| compound | system | functional | remark | ²H C_Q [MHz] | η (EFG) |
|---|---|---|---|---|---|
| amorphous In-Ga-Zn oxide (In:Ga:Zn = 2:3:1) | H atom (of a hydroxyl; nearest O at 0.990 and 1.73 Å; its O has Ga at 1.89 Å (which has 4 O), In at 2.14 Å (4 O)) at an O vacancy holding two H (charge +2; as one H on metal and a hydroxyl; the missing O was bonded to 1 In and 2 Ga; nearest metals Ga at 1.8 Å, In at 2.2 Å, Ga at 2.5 Å, Ga at 3.4 Å and Ga at 3.8 Å) | r²SCAN | such values missed their lab check, which had only other elements; a learned potential made the glass | 0.216 | 0.08 |